Calculated properties

RuPtO$_4$ [Cmmm, orthorhombic]
functional: optPBE-vdW
volume: 11.1 Å³/atom